Crystal, Space group, System, Functional, Remark, Result
"Sn-doped InGaZnO4 (R3m, 4% of In sites, 4.9×10²⁰ cm⁻³)", -, "layered Ga/Zn ordering, periodically repeated neutral impurities, r2SCAN lattice of the pure host crystal, spin-orbit coupling not included", LAK on r²SCAN geometries, not checked against measurements, calculated band gap Eg of the undoped host 1.980 eV
rutile TiO2, P42/mnm, "Mg on Ti's site, charge -1, spin 1/2, about Cs symmetry, nucleus: Ti with 6 O at 1.85 to 2.10 Å, 2.1 Å from the atom with the most spin", PBEsol on HSE06 geometries, this charge is never the stable one, ⁴⁷Ti isotropic hyperfine coupling constant 2.03 MHz; dipolar hyperfine constant T for ⁴⁷Ti (A∥ = a_iso + 2T) -0.19 MHz; ⁴⁷Ti quadrupolar coupling constant -6.92 MHz; integrated spin magnetization in the atom's Voronoi volume -0.022 electrons
niobium trialuminide, No. 139, "one F atom captured by the Al monovacancy, energetically most favorable Al site", RPBE on rescaled r²SCAN geometries, not checked against measurements, log10 of the vacancy concentration per host atom required to trap 50% of the F at 100 °C -20.5; log10 of the vacancy concentration per host atom required to trap 50% of the F at 400 °C -11.7; log10 of the vacancy concentration per host atom required to trap 50% of the F at 800 °C -7.6
interstitial O in amorphous In-Zn oxide (In:Zn = 5:1), -, "at a site where it rests at charge 0 as a peroxide ion, with O bonded to In at 2.19 Å, In at 2.26 Å, In at 2.37 Å, and O bonded to In at 2.18 Å, Zn at 2.20 Å, In at 2.23 Å, Fermi level at the conduction band minimum, against ½O2", r2SCAN meta-GGA, "a learned potential made the glass; not checked against measurements, and a related check on crystals missed; a single hole may be bound too weakly; one site in one model; a lower form of another sort isn't counted", ΔEf (charge -1) 0.35 eV
clean Ru(0001) surface, -, "reaction Ru(dmbd)(CO)3 → C9H9O3Ru* + H* (by C-H scission; Ru(dmbd)(CO)3 = tricarbonyl(2,3-dimethylbutadiene)ruthenium) at a full inhibitor layer of butanethiol (bound by BuSH → C4H9S* + ½ H2; 5.7 per nm²), less one molecule per cell,, in-plane cell area 1.57 nm², pressure of the gas 10 Pa", transition-state theory on r²SCAN+rVV10, not checked against measurements; a higher saddle may lie on the way; with estimated vibrations, log10 of the prefactor of the reaction from the adsorbed state in s⁻¹ at 250 °C 11.7
layer of C adatoms on the Al-terminated (110) surface of Al3Ti, -, surface cell area 1.4 nm², optB88-vdW//rev-vdW-DF2, not checked against measurements; the surface itself rearranges; lies above a mixture of thinner and denser layers in rev-vdW-DF2, "integral formation energy per adsorbate at 2.1 nm⁻², CH4(g)/H2(g) references 1.96 eV; integral formation energy per adsorbate at 4.3 nm⁻², CH4(g)/H2(g) references 1.73 eV"
the aqueous cleavage of the Zr-N bond of ZrF3-NHZr(OH)3 (a cluster model of the oxidised surface of a nitride of Zr) by HF, -, "3 further explicit waters, etchant at 1 mol/L, a path on which the metal first binds the new group", ωB97M-V/SMD//B3LYP-D4, "this method missed its lab check; the metal has fewer neighbors than in many solids, so may react far more easily than its film; the metal may hold too few waters; ωB97M-V's barriers on metals are below measured ones; forms with a further bridge, which can be much lower, were left out", "gas-phase electronic component of the free-energy barrier at 25 °C 65.0 kJ/mol; solvation contribution to the Gibbs free energy of activation (implicit solvent, 25 °C) -0.4 kJ/mol; ΔZPE‡ at 25 °C -4.6 kJ/mol; thermal enthalpy contribution to the Gibbs free energy of activation at 25 °C -0.7 kJ/mol; entropy term (-TΔS) of the free energy barrier at 25 °C 1.5 kJ/mol"
CsCl-type NiAl(110) / about 10 Å of melt-quenched TaN / CsCl-type NiAl(110) junction, -, "most stable of 3 small samples, stacking sequence given bottom to top, close-packed rows aligned", DFT (PBEsol), the same calculation in r2SCAN missed its lab check; a learned potential made the glass, rigid W_sep at the weakest rigid cut 3.50 J/m^2; relaxed work of separation at the weakest unrelaxed cut 2.34 J/m^2; rigid work of separation (between the lower NiAl and the TaN) 3.68 J/m²; rigid work of separation (between the TaN and the upper NiAl) 3.50 J/m²
InGaZnO4 with an amorphous structure, -, "O atom (bonded to 1 Ga and 3 Zn; 3.22 Å from the defect) at an O vacancy holding two H (charge +2; as one H on metal and a hydroxyl; the missing O was bonded to 2 In, 1 Ga and 1 Zn; nearest metals In at 2.0 Å, Zn at 2.1 Å, Ga at 2.3 Å, In at 2.8 Å and Zn at 3.2 Å)", r2SCAN meta-GGA, "not checked against measurements; a learned potential made the glass; without the cell's charged background, about 0.2 eV higher per unit of positive charge; with the core hole its sign may differ", "ΔEB(O 1s, initial state) with respect to the pristine-film O average 0.38 eV; initial-state chemical shift of the O 1s XPS binding energy from the same atom's defect-free value 0.20 eV"
gas-phase reaction e + AgCl(CO) → CO⁺ + AgCl + 2e, -, -, ωB97M-V//ωB97X-D3(BJ), not checked against measurements, 0 K thermochemical threshold energy 15.19 eV
amorphous SiO2 with 2.1 OSiMe3 and 2.1 OH per nm², -, "F atom (bonded to Si of the surface) of reacted MoF6 (split into CH3F5Mo (with CH3 from the slab, with no bond to the surface) and F (on Si)), coverage 0.69 per nm²", r²SCAN ΔSCF on r²SCAN+rVV10 geometries, "not checked against measurements; one small patch, and a learned potential made the glass; the surface is metastable, as it has a lower form; other products may be lower", F 1s core-electron binding energy shift (ΔCEBE) relative to F bound to Mo in an isolated MoF6 molecule -1.50 eV; initial-state contribution to the F 1s core-level shift relative to F bonded to Mo in gas-phase MoF6 -1.66 eV; final-state effect on the F 1s core-electron binding energy shift from F bonded to Mo in gaseous MoF6 0.16 eV
reaction Mo(N(CH3)2)4(g) + 4 CH3OH(g) → Mo(s) + 4 HCN(g) + 4 CO(g) + 12 H2(g) + 4 CH3(g), -, -, ωB97M-V with measured sublimation enthalpies, this method missed its lab check, "change in enthalpy on reaction, ΔH, at 298 K 14.68 eV"
layer of atomic O on the Si-terminated NbSi2(10-12) surface, -, O at a coverage of 4.9 × 10¹⁸ atoms m⁻², RPBE on rescaled rev-vdW-DF2 geometries, the same calculation in rev-vdW-DF2 missed its lab check on pure metals, "mean adsorption energy per O atom (O taken from gaseous H2O minus H2, negative if exothermic) -1.00 eV"
dissociation of adsorbed cyclo[CH(O)CHCHCHCHCHCHCH] into cyclo[CHCHCHCHCHCHCHCH]* and O* on Cu(111), -, -, harmonic transition-state theory on r²SCAN+rVV10//rev-vdW-DF2, the same calculation in rev-vdW-DF2 missed its lab check on barriers, "log10 of the rate constant of the forward reaction in s⁻¹ at 200 °C 8.2; log10 of the rate constant of the forward reaction in s⁻¹ at 300 °C 9.1; log10 of the rate constant of the forward reaction in s⁻¹ at 400 °C 9.8; lg(k_rev/s⁻¹) at 300 °C, site-normalised, unit coverages 1.5"
"amorphous Si3N4 with 4.3 NH2 and 4.3 NH per nm², carrying the product of Ru(chd)(CO)3 → Ru(chd)(CO)2* + CO", -, "reaction Ru(chd)(CO)2* + H2 → RuH(CO)2(chd·H)* (and then RuC8H10O2 leaves to the gas), 1.16 nm² cell", HSE06-D3(BJ)//r²SCAN+rVV10, not checked against measurements; its edge-sharing tetrahedra may be unusually reactive; one patch of a glass that a learned potential made; the slab has a lower form, "ETS − EIS, with the adsorbed state as initial state (IS) 0.85 eV; transition-state energy relative to the separated reactants 0.67 eV; reaction energy with the products still adsorbed, referenced to the separated reactants -0.15 eV; reaction energy to the fully separated products, referenced to the separated reactants 0.67 eV; E_des of the gaseous product 0.82 eV"
gas-phase reaction MoO2Br2 + HOSiH2OSiH2OH → MoO2(OSiH2OSiH2OH)Br + HBr, -, second reactant: a molecular model of a pair of neighbouring silanols; surface modeled: silica, r²SCAN-D4//ωB97X-D3(BJ), "not checked against measurements; a proton relay through the neighboring OH wasn't searched, and can be far lower; another of the model's groups binds in the highest saddle, which may lie too low", "enthalpy of activation at 298 K (singlet pathway, from separated reactants) -3.8 kJ/mol"
gaseous Sn(O2CH), -, name: (formato)tin, ωB97X-D3(BJ), -, zero-point vibrational energy 0.634 eV; minimum harmonic frequency ω_min 250 1/cm; highest harmonic vibrational frequency 3094 1/cm
fourth intermediate in the aqueous cleavage of the Si-Si bond of Si(NH2)3-SiH3 (a cluster model of silicon-rich nitride) by HF, -, "3 further explicit waters, etchant at 1 mol/L, associative path; at this point: adduct", B3LYP-D4/C-PCM, -, silicon–silicon separation along the bond to the leaving group 2.427 angstrom
gas-phase dissociation Me2SO2⁺ → CH3SO2CH2 + H⁺, -, parent molecule: dimethyl sulfone, ωB97M-V//ωB97X-D3(BJ), not checked against measurements, dissociation energy D_0 7.42 eV
the aqueous cleavage of the Si-N bond of Si(OH)3-NHSiH3 (a cluster model of silicon nitride) by OH⁻, -, "3 further explicit waters, etchant at 1 mol/L, associative path", ωB97M-V/SMD//B3LYP-D4, this method missed its lab check; the change with temperature is unreliable; ωB97M-V's Si-N barriers are far below those from measured etch rates, maximum Gibbs energy rise from the reactants or any minimum to a later transition state at 80 °C 58.8 kJ/mol; log10 of the reaction rate per bond in 1/s from the Eyring equation at 80 °C with 1 M etchant 4.2
hydroxylated m-ZrO2(-111) surface (4.5 bridging OH/nm²), -, "reaction Ru(tmm)(CO)3 → Ru(tmm)(CO)2* + CO (Ru(tmm)(CO)3 = tricarbonyl(trimethylenemethane)ruthenium) at a full inhibitor layer of aniline (bound by aniline + OH* → C6H6N* + H2O; 2.3 per nm²), less one molecule per cell,, 1.33 nm² supercell", r²SCAN+rVV10, not checked against measurements; an unconfirmed saddle, "transition-state energy relative to the separated reactants 0.88 eV; ETS − EIS, with the adsorbed state as initial state (IS) 1.86 eV; shift of the transition-state energy by the inhibitor, inhibited less uninhibited surface, each at its best site 0.18 eV"
clean Si(001)-(2×1) surface, -, "band of the bend of SiH bonded to three Si (2 modes per cell) at the reacting site after the step SiH2Cl2(g) → SiHCl2* + H* (at the two atoms of one dimer (bare Si and bare Si)), cell area 2.4 nm²", r²SCAN+rVV10, the product may have lower forms, intensity-weighted mean harmonic frequency 618 1/cm; harmonic frequency with H replaced by D 462 1/cm
"Hf-doped InGaZnO4 (R3m, 6.25% of Ga sites, 7.7×10²⁰ cm⁻³)", -, "layered Ga/Zn ordering, periodically repeated neutral impurities, r2SCAN lattice of the pure host crystal, spin-orbit coupling not included", LAK on r²SCAN geometries, not checked against measurements, cell volume times rms matrix element of the dopant potential between conduction states separated by 0.60 Å⁻¹ and lying 1.09 eV from the band edge 28 eV Å³
gas-phase reaction CH3CH2SH + cyclo[NHSiH2NHSiH2] → CH3CH2SSiH2NHSiH2NH2, -, second reactant: a molecular model of a silazane ring of two Si; surface modeled: silicon nitride, ωB97X-D3(BJ), a structure keeps a stray imaginary mode, second reactant's reacting Si–N bond length 1.73 angstrom; Mayer bond index for the Si-N bond that reacts in the second reactant 1.05; q_Hirshfeld(Si) at the reaction site in reactant 2 0.42 e